First-principles data

At the the filling of voids (r2SCAN) level, monoclinic InVO4 (space group C2/m) (element: H) shows a number of H atoms inserted per formula unit of 0.5.